Simulation summary

formula, space group, method, remark, "E_mix (ref. Bi2OS2 and Y2OS2, both Ibam) [meV atom⁻¹]"
YBi3O2S4, Cm, LDA, doubtful: it includes the strain energy of another functional's geometry, 3.027
YBiOS2, Ima2, SevenNet-0 (machine-learned potential), doubtful: the cell and its end members may not have kept one structure, 13.76